First-principles data

- rhombohedral La2ScAlO6 (#148), (0001)-plane biaxial strain: +2%, cell clamped out of plane: PET-OMat-S (machine-learned potential) energy relative to the unstrained cell 12.14 meV/atom, mean in-plane stress, positive in tension 7.517 GPa
- monoclinic Cd6S3Se2Te (#8): PBEsol (remark: doubtful: the differences between the cells may be largely numerical noise or rounding) hole mass (harmonic mean over directions) 0.220 m_e
- tetragonal SnGeSi2N4 (#82): MACE-MPA-0 (machine-learned potential) (remark: doubtful: it relaxed to a cell whose proportions differ from the given one's by over 8%) formation energy -0.33 eV/atom
- cubic NbAl2 (#225): PBEsol volume 20.0 Å³/atom
- triclinic GeSc2Se2Te2 (#1): PBEsol formation energy -0.95 eV/atom
- monoclinic Sn4S5Se3 (#8), uniaxial strain ε = +1.5% along [010]: PET-OMAD-S+D3(BJ) (machine-learned potential) energy relative to the unstrained cell 1.386 meV/atom, uniaxial stress, positive in tension 1.357 GPa
- cubic CeOSe (#216), lattice parameters set to CeOS values: PBEsol mean distance to the nearest neighbour 2.605 Å, mean distance from the Se site to its 4 nearest neighbours 2.605 Å
- monoclinic GeSi5N8 (#6), under biaxial strain of -1.5% in the (001) plane: PBE+D3(BJ) hole mass (harmonic mean over directions) 1.114 m_e